Simulation summary

According to rev-vdW-DF2 on r²SCAN+rVV10 geometries, the reaction Si-H + CH3OH → Si-OCH3 + H2 of one molecule with one Si-H bond in hydrogenated amorphous silicon, with 10% H (modelled as H12Si108) (at one 1.5 Å bond picked as typical, with the attacked Si bonded to H at 1.50, Si at 2.38, Si at 2.39 and Si at 2.41 Å, and the leaving H to 1 Si) (remark: not checked against measurements; a learned potential made the glass; some cells of the glass have a lower form) has a reactant complex energy with respect to the isolated molecule and the empty glass of -0.13 eV.
According to transition-state theory on RPBE with r²SCAN+rVV10's prefactor, a lone aluminum adatom at a B step on Al(111) whose edge has nickel in every second site (remark: the same calculation in r2SCAN+rVV10 missed its lab check on barriers; the adatom is metastable, as it's lower once it enters or rearranges the surface; the clean slab's structure differs between functionals; the added element's arrangement is assumed) has a per-path rate constant for hopping along the foot of the step at 25 °C of 1000 s⁻¹, a per-path rate constant for hopping along the foot of the step at 100 °C of 90000 s⁻¹, a per-path rate constant for hopping along the foot of the step at 250 °C of 1.4e+07 s⁻¹ and a per-path rate constant for hopping along the foot of the step at 400 °C of 2.4e+08 s⁻¹.
According to rev-vdW-DF2, the reaction Sc(Me-amd)3* → Sc(CH3NC(CH3)NCH2)(Me-amd)2* + H* on Al/Sc-terminated Al3Sc(111) precovered with 2.0 Me-amd per nm² (2.03 nm² cell, Me-amd: N,N'-dimethylacetamidinate) (remark: this method missed its lab check on clean surfaces' barriers; the layer rearranges into a higher form than its reference, and a lower one may exist) has an activation energy from the adsorbed reactant of 1.01 eV.
According to r²SCAN+rVV10, the band of the Hf-N stretch of NH2 bonded to two Hf (one mode per cell) at the reacting site after the step N-H* + MoO2Cl2 → N-MoO2Cl* + HCl on aminated monoclinic HfO2(001) with surface densities of 3.8 bridging NH2/nm² and 3.8 bridging OH/nm² (lateral cell size 1.1 nm²) (remark: such values missed their lab check in r2SCAN+rVV10; the product may have lower forms; less sure, as it couples to atoms that were held) has a harmonic vibrational wavenumber ν̃ of 502 1/cm.
According to r²SCAN on HSE06 geometries, C on B's site next to O on N's site in BN (space group F-43m) (charge -1, spin 1/2, about Cs symmetry, nucleus: N with 4 B at 1.54 to 1.59 Å, 2.42 Å from the atom with the most spin) has a ¹⁴N quadrupole coupling constant e²qQ/h of -0.58 MHz and a Voronoi atomic spin population ρ of 0.016 electrons.
According to r²SCAN, a Zn atom (neighbours O at 1.89 and 1.89 Å; H at 1.60 Å; nearest metal Zn at 2.81 Å; 1.6 Å from the defect) at an O vacancy holding two H (charge 0; as two H on metals; the missing O was bonded to 2 In and 2 Zn; nearest metals Zn at 1.9 Å, In at 2.2 Å, In at 2.5 Å, Zn at 2.7 Å and Zn at 3.6 Å) in amorphous InZnO_x (In/Zn = 1/5) (remark: not checked against measurements; a learned potential made the glass; with the core hole its sign may differ) has a Zn 1s XPS binding energy shift (initial-state approximation) referenced to the mean of all Zn sites in the defect-free film of 1.47 eV and an initial-state ΔBE(Zn 1s) vs. the same atom without the defect of 0.99 eV.
According to r²SCAN ΔSCF, the complex formed by P at the N position and Be at the Ga position in wurtzite GaN (charge -1, atom: Be with 3 N at 1.78 to 1.79 Å and 1 P at 2.08 Å, part of the defect) (remark: such values missed their lab check, which had only other elements; functionals differ on Be's initial-state shifts) has an initial-state Be 1s binding-energy shift with respect to the Be_Ga defect with charge -1 of -0.31 eV and a final-state contribution to the Be 1s core-level shift relative to Be on the Ga site in charge state -1 of -0.25 eV.
According to r²SCAN+rVV10, the band of the antisymmetric Si-C stretch of CH3 bonded to Si (mixed with the rock of CH3 bonded to Si; one mode per cell) at the reacting site after the step O-H* + SiMe3(NMe2) → O-SiMe3* + HNMe2 on bixbyite In2O3(111) hydroxylated to 3.4 bridging OH groups per nm² (lateral cell size 1.8 nm²) (remark: the product may have lower forms) has a d_avg of the bonds involved in the stretching mode of 1.869 angstrom.
At the r²SCAN-D4//ωB97X-D3(BJ) level, the gas-phase ligand exchange PtH(CH3)(cod) + SiH4 ⟶ PtH2(cod) + SiH3CH3 (cod: 1,5-cyclooctadiene) (remark: not checked against measurements) shows a ΔH_rxn at 298 K of -40.6 kJ mol⁻¹.
According to harmonic transition-state theory on RPBE//rev-vdW-DF2, Ta–F bond cleavage in TaF* on Si-terminated TaSi2(10-12) precovered to 2.6 SiCl per nm² (simulation cell of 1.53 nm² in the surface plane) has a log10 of the forward rate constant in s⁻¹ at 200 °C of -5.7, a log10 of the forward rate constant in s⁻¹ at 300 °C of -2.6, a log10 of the forward rate constant in s⁻¹ at 400 °C of -0.4 and a log10 of the backward rate constant in site⁻¹ s⁻¹ at 300 °C and unit coverages of 10.2.
According to HISS, an As vacancy with added 2 H near the interface of Al2O3 on Ga-terminated GaAs(001) (1.7 Å into the GaAs from interface 1, the upper cation-terminated (001) face of GaAs against Al2O3) (remark: one site in one model; includes a wider rearrangement of the stack; the same calculation in HSE06 missed its lab check) has a Fermi level position above the GaAs VBM where the stable charge state changes between +1 and 0 of 0.52 eV and a Fermi level position above the GaAs VBM where the stable charge state changes between 0 and -1 of 0.60 eV.
According to r²SCAN, TaAl3 (space group I4/mmm) (D022, uniaxial [100] tension under a fixed hydrostatic pressure of 8 GPa, all other stress components relaxed, stress and strain taken as increments from the hydrostatic state) (remark: past the first instability in r2SCAN) has a minimum eigenvalue of the acoustic tensor at 13.8% tensile strain of 20.4 GPa.
At the rev-vdW-DF2 level, H* on Ir(111) with 6.2 pre-adsorbed CN* per nm² (simulation cell of 1.61 nm² in the surface plane) (remark: the search may have missed a lower arrangement of the layer) shows a d(H_ads–Ir_surf), shortest of 1.60 angstrom.
At the r²SCAN level, an O atom (bonded to 3 In and 1 Zn at 1.95 to 2.23 Å) in amorphous InZnO_x (In/Zn = 5/1) (defect-free, melt-quenched sample 4) (remark: such values missed their lab check; a learned potential made the glass) shows an electric quadrupole coupling constant C_Q of the O-17 nucleus of 2.71 MHz and a η (EFG) of 0.28.
According to r²SCAN ΔSCF on r²SCAN+rVV10 geometries, a C atom (in C5HF4O2; bonded to 2 C and O, and to Ti of the surface) of reacted hexafluoroacetylacetone (enol) (split into C5HF4O2 (on Ti), 2 × F (on Ti) and H (on Ti)) on adsorbate-free Ti (0001) facet (coverage = 0.84/nm2) (remark: its lab check passed, but had no case like this; other products may be lower) has a C 1s core-level binding energy (CLBE, Fermi-level reference, aligned to one measured peak) of 286.48 eV.
According to PBE0-D3(BJ) on r²SCAN+rVV10 geometries, the reaction As-Se + HF → As-F + H-Se of one molecule with one As-Se bond in As2Se3 with an amorphous structure (one bond chosen as representative, 2.4 Å long, coordination 3 Se at the attacked As and 2 As at the leaving Se, angle at that Se 106°) (remark: a learned potential made the glass; the highest of 2 saddles; a higher saddle may lie on the way) has a calculated band gap Eg at Γ for the transition structure of 2.52 eV.